Computed values

| Formula | Space group | Method | Magnetic moment [μB per atom] |
|---|---|---|---|
| beta′-As2Te3 | P2_1/m | r2SCAN+D4 | 0.00 |